Formula	Symmetry	Case	Functional	Ionization energy [eV]
Cs2Rb2PdTe2Cl2(041) surface	Cmcm, No. 63	-	r²SCAN+rVV10	3.17
LiBe2BO4	Pc	(010) surface	DFT (r2SCAN)	6.11
Na2AuAs	Cmcm	(100) surface	DFT (r2SCAN)	2.49
ZnBe2S3(10-10) surface	P6_1, No. 169	-	DFT (r2SCAN)	6.56
RbBa2ReO6(001) surface	P2_1/c, No. 14	-	DFT (r2SCAN)	3.93
Cs4TiO4(110) surface	P4_2/nmc, No. 137	-	DFT (r2SCAN)	2.90
SnO(SO4)	C2/c, No. 15	(110) face	DFT (r2SCAN)	9.27
SrNb2Se4(010) surface	P2_12_12_1, No. 19	-	DFT (r2SCAN)	1.46